First-principles data

YInTe₂Cl₂, 2D slab, biaxially strained in plane by +1.2%; revPBE; harmonic average of the effective mass of holes over crystal directions: 0.762 m_0
trigonal ordered Mg₀.₅Zn₀.₅O in P3m1, -1.2% (0001) biaxial strain; AM05; harmonic average of the effective mass of holes over crystal directions: 0.847 m_0; strain energy per atom: 2.934 meV atom⁻¹; mean in-plane stress σ_∥ (positive = tensile): -3.089 GPa